Computed values

With DFT-r2SCAN, we obtain for the Au_Ge defect in tetragonal germanium dioxide (net spin 0 μB at charge +1 and 1 μB at charge 0, in a metastable form at charge 0) (remark: the carrier changes its orbital on the way; such barriers missed their lab check, and real ones can be far lower) a Marcus barrier for electron capture in charge state +1 of 0.02 eV, a classical barrier for hole capture at charge state 0 (configuration-coordinate diagram) of 0.02 eV and a Marcus barrier for hole capture in charge state 0 of 0.02 eV.
With DFT-HSE06, we obtain for V_O–La_Al in α-alumina (net spin 0 μB at charge +2 and 1 μB at charge +1, in a metastable form at charge +1) (remark: such barriers missed their lab check, and real ones can be far lower) a Marcus barrier for electron capture in charge state +2 of 0.91 eV, a classical barrier for hole capture at charge state +1 (configuration-coordinate diagram) of 1.60 eV and a Marcus barrier for hole capture in charge state +1 of 1.47 eV.
Calculations on Sc on C's site in C (Fd-3m) (net spin 1 μB at charge 0 and 0 μB at charge -1) with HISS (remark: such barriers missed their lab check, and real ones can be far lower) yield a Marcus barrier for hole capture in charge state -1 of 2.33 eV.
With DD-r²SCAN, we obtain for interstitial H next to interstitial O in monoclinic HfO2 (P21/c) (net spin 1 μB at charge -2 and 0 μB at charge -3, in a metastable form at charge -3) (remark: one charge is never the lowest (negative U); the pair isn't bound at some charges; the carrier changes its orbital on the way; one vibration describes it poorly; from an extrapolated curve; such barriers missed their lab check, and real ones can be far lower) a Marcus barrier for electron capture in charge state -2 of 0.04 eV.
With HISS, we obtain for V_Ge–B_Ge in zinc-blende Si0.5Ge0.5 (an ordered alloy, net spin 1 μB at charge 0 and 0 μB at charge -1) (remark: the same atoms are lower as another defect; the spin is unsure; a lower electronic state was found; such barriers missed their lab check, and real ones can be far lower) a Marcus barrier for hole capture in charge state -1 of 0.15 eV.
With DD-r²SCAN, we obtain for the Ag_Si defect in 3C-silicon carbide (net spin 2 μB at charge -1 and 1 μB at charge -2) (remark: the spin is unsure; such barriers missed their lab check, and real ones can be far lower) a Marcus barrier for electron capture in charge state -1 of 0.01 eV.
With HISS, we obtain for H_i–C_O in β-gallium oxide (on the O site with 3 Ga neighbours at a mean 1.91 Å, net spin 0 μB at charge +3 and 1 μB at charge +2, in a metastable form at charge +3) (remark: it has rearranged away from the named sites; one charge is never the lowest (negative U); such barriers missed their lab check, and real ones can be far lower) a Marcus barrier for electron capture in charge state +3 of 0.20 eV.
With DD-r²SCAN, we obtain for the V_Sc defect in C-type scandium oxide (on the Sc site with 6 O neighbours at a mean 2.12 Å, net spin 0 μB at charge +1 and 1 μB at charge 0) (remark: the spin is unsure; may be a broken-symmetry spin state; the carrier changes its orbital on the way; such barriers missed their lab check, and real ones can be far lower) a Marcus barrier for hole capture in charge state 0 of 0.01 eV.
With DD-r²SCAN, we obtain for the Pb_Zr defect in baddeleyite (zirconia) (net spin 0 μB at charge 0 and 1 μB at charge -1) (remark: one charge is never the lowest (negative U); such barriers missed their lab check, and real ones can be far lower) a Marcus barrier for electron capture in charge state 0 of 0.30 eV.
With DFT-HSE06, we obtain for the V_Be defect in wurtzite beryllium oxide (net spin 1 μB at charge -1 and 0 μB at charge -2) (remark: the carrier changes its orbital on the way; such barriers missed their lab check, and real ones can be far lower) a Marcus barrier for hole capture in charge state -2 of 0.36 eV.
With HISS, we obtain for interstitial H in rhombohedral LaAlO3 (R-3c) (net spin 1 μB at charge 0 and 0 μB at charge -1) (remark: one charge is never the lowest (negative U); one vibration describes it poorly; such barriers missed their lab check, and real ones can be far lower) a Marcus barrier for electron capture in charge state 0 of 0.03 eV.
Calculations on Au on Si's site next to S on Si's site in diamond cubic Si (Fd-3m) (net spin 2 μB at charge +1 and 1 μB at charge 0) with DFT-HSE06 (remark: the spin is unsure; such barriers missed their lab check, and real ones can be far lower) yield a Marcus barrier for electron capture in charge state +1 of 0.33 eV and a Marcus barrier for hole capture in charge state 0 of 0.21 eV.